According to PBEsol+D3, MgGa$_2$GeN$_4$(100) surface [#121] (d$_{slab}$ = 4.6 Å) has a computed band gap of 0.00 eV. According to SevenNet-0 (machine-learned potential), a Zn-on-Ag substitution in ScAg$_2$In [#225] (1/16 substitution) has a substitutional energy of 0.06 eV. At the r2SCAN level, a Cd-on-Ga substitution in BaSbGaS$_4$ [#11] (1/4 substitution) (remark: doubtful: it includes the strain energy of another functional's geometry) shows a substitutional energy of 2.23 eV. At the HSE06 level, Mg$_2$V$_2$O$_7$ (magnesium pyrovanadate) [#12] shows a computed largest energy gap near the Fermi level of 4.141 eV and a computed energy separation between the highest filled and lowest empty states of 4.141 eV. According to LDA, a neutral Pt-on-Fe antisite (site 2 of 3) in Fe$_5$Pt$_4$Pd [#12] (supercell of 30 atoms) has a N(E) within ~0.4 eV of E$_F$ of 0.840 states/eV per atom, a spin polarization P close to the Fermi level of -35.39 %, a net magnetic moment of the simulation cell (spin only) of 45.64 μ_B and a maximum local spin moment of 2.871 μ_B. According to r²SCAN+D3(BJ), Sb$_2$Se$_3$ (antimony selenide) [#12] has a unit-cell edge length a of 6.967 Å, a b of 4.022 Å, a unit-cell parameter c of 9.926 Å, a crystal density of 5.900 g/cm^3, a mean NN distance of 2.826 Å and a mean bond length at the Se site for 3-fold coordination of 2.852 Å. When Sb2Se3 (Pnma) is measured, the density is 5.81 g/cm³ (300 K). According to HISS, Ag10Au2AlSn3 [Pmm2] (close pair) has a N(E) within ~0.4 eV of E$_F$ of 0.226 states/eV per atom. At the PBEsol level, NaGeP [#186] shows a K$_0$ of 43 GPa. At the HSE06 level, CaMgIn [#139] shows a N(E) within ~0.4 eV of E$_F$ of 0.492 states/eV per atom. According to r2SCAN, the (100) surface of Li2EuGeS4 [I-42m] (6.5 Å film) has a maximum local spin moment of 6.906 μ_B. According to PBEsol, Fe3CoB4 [Cm] has a K$_0$ of 274 GPa. At the r2SCAN level, a B-on-C substitution (site 1 of 4) in Si$_2$C (disilicon carbide) [#8] (1/12 substitution) shows a unit-cell edge length a of 14.76 Å, a b of 3.247 Å, a unit-cell parameter c of 7.334 Å, a mean dopant-site bond length (CN = 2) of 1.675 Å and a ΔV$_{atom}$/V$_{atom}$ of 0.564 %. At the HSE06 level, Sb substituting for Mn in Y2ZnMnO6 [C2/m] (1 in 4) shows a computed largest energy gap near the Fermi level of 2.458 eV, a computed energy separation between the highest filled and lowest empty states of 2.458 eV, a net magnetic moment of the simulation cell (spin only) of 10 μ_B and a maximum local spin moment of 3.470 μ_B. According to HSE06, a Co-on-Rh substitution (12-fold site) in YRh$_3$P [#107] (1/15 substitution) has a substitutional energy of 1.74 eV. At the r2SCAN level, Ti$_2$Co(100) surface [#140] (d$_{slab}$ = 8.7 Å) shows a mean NN distance of 2.362 Å, a height difference between the highest and lowest nuclei in the film of 7.558 Å and a shortest interatomic distance of 2.291 Å. At the SOGGA level, a neutral In-on-Ti antisite in Zr$_4$TiIn$_5$ [#123] (vs. pure elements, 40 atoms/cell) (remark: doubtful: it includes the strain energy of another functional's geometry) shows a formation enthalpy of 0.48 eV. At the HSE06 level, Cu2 Pr1 Sn2 [P4/nmm] shows a N(E) within ~0.2 eV of E$_F$ of 0.259 states/eV per atom, a spin polarization P close to the Fermi level of 0.84 % and a maximum local spin moment of 2.033 μ_B. According to LDA, a neutral missing Ti atom (site 2 of 2) in Ti$_4$AgAl$_5$ [#123] (supercell of 40 atoms) has a N(E) within ~0.4 eV of E$_F$ of 0.727 states/eV per atom. At the HSE06 level, the (110) surface of PdNi2Zn3 [P4/mmm] (3.9 Å film) (remark: doubtful: it includes the strain energy of another functional's geometry) shows a surface formation energy of 1.46 J/m^2. At the r2SCAN level, Nb$_3$Ru$_4$Cu(100) surface [#139] (d$_{slab}$ = 11.0 Å) shows a N(E) within ~0.2 eV of E$_F$ of 0.576 states/eV per atom. At the r2SCAN level, a 2D sheet of ZrReSe$_4$ [#12] (2-layer-thick film) shows a vacuum work function of 5.54 eV. At the r²SCAN-L level, Mo substituting for Ta in a sheet of PtTa2Se6 (1 in 6) shows a substitutional energy of 1.38 eV. According to LDA, a vanadium-on-Hg substitution in β-mercury sulfide [#216] (1/27 substitution) (remark: doubtful: the moment doesn't fit the electron count, so bands are partly filled on this k-mesh) has a net magnetic moment of the simulation cell (spin only) of 2.29 μ_B and a maximum local spin moment of 2.144 μ_B. At the r2SCAN level, Y$_2$CuAs$_2$(11-20) surface [#194] (d$_{slab}$ = 6.1 Å) shows a mean NN distance of 2.642 Å, a height difference between the highest and lowest nuclei in the film of 4.301 Å and a shortest interatomic distance of 2.362 Å. At the MACE-MPA-0 (machine-learned potential) level, a neutral Ni vacancy (next to 6 Ga and 4 Ni) in ScNi5Ga7 [C2] (26-atom cell, from the pure elements) shows a formation enthalpy of 1.24 eV. At the HSE06 level, GaAl$_3$P$_2$As$_2$ [#38] shows an orientationally averaged effective hole mass (harmonic average) of 0.265 m_0, a G$_{Hill}$ of 48.56 GPa, an E$_{Hill}$ of 121.7 GPa, a Poisson's ratio ν$_H$ in the Hill approximation of 0.253, an empirically estimated Vickers hardness of 7.333 GPa and a longitudinal sound speed in the polycrystalline material of 6.509 km/s. According to HSE06, a thin (110)-oriented layer of PtPdCu$_2$ (thickness ~8 Å, Au replacing the outermost Cu atoms) has a vacuum work function of 5.43 eV. According to MS1, a Ni-on-Cu substitution (site 9 of 10) in AgCu$_{19}$ [#2] (1/38 substitution) has a N(E) within ~0.4 eV of E$_F$ of 0.313 states/eV per atom. At the PBEsol level, HfZrAg(110) surface [#123] (d$_{slab}$ = 9.0 Å) shows a surface formation energy of 1.97 J/m^2. According to r²SCAN+rVV10, CrPd14Te [P4/mmm] has a N(E) within ~0.4 eV of E$_F$ of 1.158 states/eV per atom, a spin polarization P close to the Fermi level of 21.08 % and a maximum local spin moment of 3.475 μ_B. At the PBEsol level, Co$_2$Al(100) surface [#65] (d$_{slab}$ = 6.0 Å) shows a N(E) within ~0.2 eV of E$_F$ of 1.159 states/eV per atom, a spin polarization P close to the Fermi level of -54.50 % and a maximum local spin moment of 1.729 μ_B. According to r2SCAN, a W-on-Ti substitution in Ti$_4$TaN$_4$ [#87] (1/16 substitution) has a substitutional energy of 2.89 eV.